Simulation summary

Task: estimate the r2SCAN+U result for Ag2Ni3Mn3FePd(AsO4)2(PO4)4 (C2).
Answer: net spin moment 0.00 μB/atom

Q: What does Boltzmann equation in the hybrid HSE06 give for Gd7ScMo6O30 (R-3, No. 148) (temperature: 300) (remark: without scattering by spins)?
A: The average lattice thermal conductivity at 300 K from the Boltzmann transport equation (HSE06) is 1.42 W m-1 K-1, the lattice thermal conductivity along the least conductive direction at 300 K (BTE, HSE06) is 1.38 W m-1 K-1 and the lattice thermal conductivity anisotropy ratio κ_max/κ_min at 300 K (BTE, HSE06) is 1.09.

Task: estimate the r2SCAN result for Li2BeSi4C8 (Imm2, No. 44).
Answer: average volume per atom 14.9 Å³/atom

Q: What does time-dependent r2SCAN give for rocksalt ThP?
A: The TDDFT principal electron energy-loss peak position is 16.6 eV.

Q: What does HSE06 give for Rb4CuCdSnAs (Pmma, No. 51)?
A: The calculated minimum direct energy gap is 0.75 eV and the calculated energy gap including spin-orbit interaction is 0.76 eV.

Task: estimate the r2SCAN result for Rb2UWSb2O12 (Pmc21, No. 26).
Answer: average volume per atom 16.3 Å³/atom

Q: What does PBEsol give for the (100) Al3Si surface (Pm-3m, No. 221)?
A: The E_surf is 0.95 J/m2.

Q: What does r2SCAN+rVV10 give for the (110) NaCa2SbO surface (P4/mmm, No. 123)?
A: The E_surf is 1.08 J/m2.

Task: estimate the phonons at Γ and the response to a field (r2SCAN) result for Co4Sn3Ge3Te6 (R-3) (temperature: 300, bands: hse06, carriers: electrons, doping: 19).
Answer: static dielectric constant εs (AMSET input) 31.5 and effective polar phonon frequency in energy units 24 meV

Task: estimate the r2SCAN+rVV10 result for Tl2HgSiSe4 (I-42m, No. 121).
Answer: ΔEf -0.47 eV atom⁻¹

Task: estimate the Boltzmann equation in r2SCAN+U result for NbVO5 (P4/n) (temperature: 300).
Answer: directionally averaged κL at 300 K (BTE, r2SCAN+U) 4.67 W m-1 K-1, lattice thermal conductivity along the least conductive direction at 300 K (r2SCAN+U) 3.07 W m-1 K-1, κL,max/κL,min (r2SCAN+U, 300 K) 1.8, r2SCAN+U average phonon linewidth-to-frequency ratio at 300 K 2.6 % and off-diagonal share of the phonon thermal conductivity at 300 K in an r2SCAN+U BTE calculation 8.38 %

Task: estimate the r2SCAN result for MgGeSe2 (R-3m, No. 166).
Answer: theoretical density 4.87 g/cc, energy relative to competing phases 118 meV atom⁻¹ and E_coh 3.41 eV atom⁻¹